With r²SCAN+rVV10, we obtain for Mg1 Rh1 Sn4 [I4/mcm, No. 140] an incompressibility of 74 GPa.